We ran B3LYP-D4/C-PCM with no outer waters on the [TaO(H2SiO4)(OH)3(H2O)]²⁻ dianion in the aqueous phase (distorted octahedral, singlet, ligand bound by 1 O, protonated at O ×2; ligand, in any protonation state: silicate) and found that its Ta–ligand bond length (O donor) is 2.000 Å, its tantalum–oxo bond distance is 1.790 Å, its d_min(Ta–OH) is 1.998 Å, its longest Ta–OH bond length is 2.051 Å and its Ta–O_w bond distance is 2.459 Å.